First-principles data

LDA+U predicts that Sr3HfTiO7 (#107) (+1.2% (001) biaxial strain) has a calculated bandgap energy of 2.07 eV.

DFT (PBE) predicts that VTiCN (#123) (uniaxial [001] strain of -2%) has a calculated bandgap energy of 0.00 eV.